Simulation summary

Compound; Case; Functional; Remark; Result
bare tetragonal SrTiO3(001), TiO2-ended; ordered monolayer of the sulfonic acid C8H18O3S (R-SO3H → RSO3* + H*, R = octyl, H* on a surface anion), 3.3 molecules per nm², 1 per cell; rev-vdW-DF2; "this kind of calculation missed its lab check; such changes were mostly too negative"; WF shift vs. uncoated substrate (flat-band vacuum-level step) -1.15 eV
bare GaN(10-10); ordered monolayer of the phosphonic acid C6H2F5O3P (R-PO(OH)2 → RPO3H* + H*, R = pentafluorophenyl, H* on a surface anion), 2.43 molecules per nm², 2 per cell; rev-vdW-DF2; "this kind of calculation missed its lab check; such changes were mostly too negative; protons moved, so the layer isn't quite the equation's product"; WF shift vs. uncoated substrate (flat-band vacuum-level step) 1.76 eV
bare Ru(0001); ordered monolayer of the carboxylic acid C7HF5O2 (R-COOH → RCOO* + ½ H2, R = pentafluorophenyl), 2.65 molecules per nm², 1 per cell; rev-vdW-DF2; "this kind of calculation missed its lab check; such changes were mostly too negative"; coating-induced work function change -0.11 eV
clean NiAl(110); ordered monolayer of the phosphonic acid C8H19O3P (R-PO(OH)2 → RPO3* + H2, R = octyl), 4.33 molecules per nm², 1 per cell; optB88-vdW on rev-vdW-DF2 geometries; "this kind of calculation missed its lab check; such changes were mostly too negative; noisy by about 0.05 eV"; coating-induced work function change -2.01 eV
bare Ag(111) surface; ordered monolayer of the carboxylic acid C13H23F3O2 (R-COOH → RCOO* + ½ H2, R = 12,12,12-trifluorododecyl), 3.47 molecules per nm², 1 per cell; rev-vdW-DF2; "this kind of calculation missed its lab check; such changes were mostly too negative"; coating-induced work function change 0.44 eV
clean rutile TiO2(110) slab; ordered monolayer of the carboxylic acid C5H10O2 (R-COOH → RCOO* + H*, R = butyl, H* on a surface anion), 3.49 molecules per nm², 2 per cell; optB88-vdW on rev-vdW-DF2 geometries; "this kind of calculation missed its lab check; sensitive to the slab's thickness; such changes were mostly too negative; protons moved, so the layer isn't quite the equation's product"; WF shift vs. uncoated substrate (flat-band vacuum-level step) -1.77 eV
bare Ta(110); ordered monolayer of the amine C12H27N (R-NH2 → RNH2*, R = dodecyl), 4.35 molecules per nm², 1 per cell; BEEF-vdW on rev-vdW-DF2 geometries; "this kind of calculation missed its lab check; such changes were mostly too negative"; coating-induced work function change -2.81 eV